## cubic In2O3, Se substitutional on O, charge +1, spin 1/2, about C1 symmetry, nucleus: In with 6 O at 2.11 to 2.27 Å, 4.48 Å from the atom with the most spin
DD-PBE0 on HSE06 geometries results
remark: this charge is never the stable one; rough, as it's sensitive to the k-mesh; the isotropic part lacks core polarization
¹¹⁵In isotropic hyperfine constant: -45.2 MHz
anisotropic ¹¹⁵In hyperfine interaction constant b (A∥ = a + 2b): 7.00 MHz